DFT results

[rev-vdW-DF2] Ru(CH3)F4/Ru(0001) (remark: this method missed its lab check; some starts fell apart, so it may be short-lived): formation energy relative to Ru(s), CH4(g), HF(g) and H2(g) = 0.39 eV
[RPBE//rev-vdW-DF2] CH3CH2O adsorbed on the Mo(110) surface precovered with 2.7 × 10^14 CH2CHCH2/cm², in-plane cell area 1.12 nm² (remark: the same calculation in rev-vdW-DF2 missed its lab check on clean surfaces): formation energy relative to CH4(g), H2O(g) and H2(g) = 1.40 eV, adsorption energy relative to that on the clean surface (positive = destabilized) = 0.44 eV